Computed values

Gd2B3C2 [Cmmm]; r²SCAN; mean density of states in a window of roughly ±0.2 eV centred on E$_{F}$: 0.260 states/eV per atom; spin polarisation near the Fermi level: 4.03 %; maximum atom-resolved spin moment: 6.825 μB
CoCu$_{4}$Al$_{5}$ [C2/m, No. 12]; DFT-LDA; mean density of states in a window of roughly ±0.2 eV centred on E$_{F}$: 0.329 states/eV per atom
Ta$_{2}$WMo$_{8}$ (001) surface [C2/m, No. 12], thickness t = 6.8 Å; r2SCAN+SOC; mean density of states in a window of roughly ±0.2 eV centred on E$_{F}$: 0.961 states/eV per atom
Zr$_{2}$VFe$_{3}$ (10$\bar{1}$0) surface [P6$_{3}$/mmc, No. 194], thickness t = 4.3 Å; r²SCAN (remark: doubtful); mean density of states in a window of roughly ±0.2 eV centred on E$_{F}$: 1.008 states/eV per atom; spin polarisation near the Fermi level: -6.53 %; maximum atom-resolved spin moment: 2.803 μB
TaSe$_{2}$ [R$\bar{3}$m, No. 166], two-dimensional (2D) nanosheet, 4-layer slab; r2SCAN+D3(BJ); mean density of states in a window of roughly ±0.2 eV centred on E$_{F}$: 0.540 states/eV per atom
VRh$_{2}$Ga (110) surface [P4/mmm, No. 123], thickness t = 7.9 Å; r2SCAN+SOC; mean density of states in a window of roughly ±0.2 eV centred on E$_{F}$: 0.784 states/eV per atom
Ca$_{2}$Cu$_{2}$Ga (100) surface [Immm, No. 71], thickness t = 8.5 Å; GGA-PBEsol (remark: doubtful); mean density of states in a window of roughly ±0.2 eV centred on E$_{F}$: 0.494 states/eV per atom
Sc$_{2}$IrPt (110) surface [P4/mmm, No. 123], thickness t = 4.5 Å; HSE (remark: doubtful); mean density of states in a window of roughly ±0.2 eV centred on E$_{F}$: 0.534 states/eV per atom
CaPt$_{2}$AlGe [P4/nmm, No. 129]; DFT-LDA; mean density of states in a window of roughly ±0.2 eV centred on E$_{F}$: 0.586 states/eV per atom
Pd6Ag2B [Fm-3m], (111) surface, 13.9 Å film; r2SCAN+SOC; mean density of states in a window of roughly ±0.2 eV centred on E$_{F}$: 0.385 states/eV per atom
NiNb$_{2}$S$_{4}$Se$_{2}$ [C2/m, No. 12], two-dimensional (2D) nanosheet, 2-layer slab; rVV10; mean density of states in a window of roughly ±0.2 eV centred on E$_{F}$: 0.205 states/eV per atom
Ta3Ni2 [I4/mmm], (110) surface, 4.5 Å film; r²SCAN; mean density of states in a window of roughly ±0.2 eV centred on E$_{F}$: 1.166 states/eV per atom